DFT results

Task: estimate the DFT-LDA result for the (1 0 0) face of tetragonal GeO2 (4.4 Å thick film).
Answer: ionization potential (IP) 8.87 eV

Q: What does DFT (PBE) give for an ultrathin sheet of AlGa3N4?
A: The ionization potential (IP) is 5.30 eV.

Q: What does DFT (PBEsol) give for a sheet of AlP?
A: The ionization potential (IP) is 5.41 eV.

Task: estimate the HSE06@PBE result for the (1 1 0) face of rock-salt SrTe (9.4 Å thick film).
Answer: ionization potential (IP) 4.69 eV